First-principles data

- CoAu3 (space group Pm-3m): GGA-PBEsol (remark: not the ground state; doubtful: it includes the strain energy of another functional's geometry) ΔE_mix vs. Fm-3m Au and Fm-3m Co 362.4 meV/atom